First-principles data

## IrLa6O12 (R-3), [0001] axis strained uniaxially by +0.8%
r²SCAN results
remark: without LO-TO splitting
highest-frequency Γ mode without LO–TO splitting: 668 cm^-1

## GaPd5Se (P4/mmm)
PET-MAD-S 1.6 (machine-learned potential) results
remark: without LO-TO splitting
highest-frequency Γ mode without LO–TO splitting: 221 cm^-1

## CaPtN (P42/mmc), +4.5% biaxial strain in the (110) plane, other dimensions held
r²SCAN results
remark: without LO-TO splitting
highest-frequency Γ mode without LO–TO splitting: 760 cm^-1

## SnCu (P6/mmm)
r²SCAN results
remark: without LO-TO splitting
highest-frequency Γ mode without LO–TO splitting: 193 cm^-1

## Re3Si4 (I4/mmm)
PBEsol results
remark: without LO-TO splitting
highest-frequency Γ mode without LO–TO splitting: 432 cm^-1

## Bi2Be2LiNa (P-3m1)
r²SCAN results
remark: without LO-TO splitting
highest-frequency Γ mode without LO–TO splitting: 431 cm^-1

## WV7 (I4/mmm)
HSE06 results
remark: without LO-TO splitting
highest-frequency Γ mode without LO–TO splitting: 280 cm^-1

## CdGeAsSb (Cc), +1% equibiaxial strain in (100)
r²SCAN results
remark: without LO-TO splitting
highest-frequency Γ mode without LO–TO splitting: 244 cm^-1

## InCo2Hf (Fm-3m)
r²SCAN results
remark: without LO-TO splitting
highest-frequency Γ mode without LO–TO splitting: 209 cm^-1

## CuCdInS3 (Cm)
HSE06 results
remark: without LO-TO splitting
highest-frequency Γ mode without LO–TO splitting: 336 cm^-1

## In2TeSe (Cm), +1% uniaxial strain along [010]
HSE06+D3 results
remark: without LO-TO splitting
highest-frequency Γ mode without LO–TO splitting: 214 cm^-1

## PtTa (Amm2), lattice fixed to that of MoPt
r²SCAN results
remark: without LO-TO splitting
highest-frequency Γ mode without LO–TO splitting: 206 cm^-1

## ZnCaBaTe3 (Cmcm), +4.5% shear, axes [001] and [100]
PBEsol results
remark: without LO-TO splitting
highest-frequency Γ mode without LO–TO splitting: 207 cm^-1

## Al2FeMn (Fm-3m)
HSE12s results
remark: without LO-TO splitting
highest-frequency Γ mode without LO–TO splitting: 291 cm^-1

## CaNaBN2 (I-4m2)
PET-MAD-S 1.6 (machine-learned potential) results
remark: without LO-TO splitting
highest-frequency Γ mode without LO–TO splitting: 1628 cm^-1

## Sr2AuP (Fm-3m)
SOGGA11 results
remark: without LO-TO splitting
highest-frequency Γ mode without LO–TO splitting: 128 cm^-1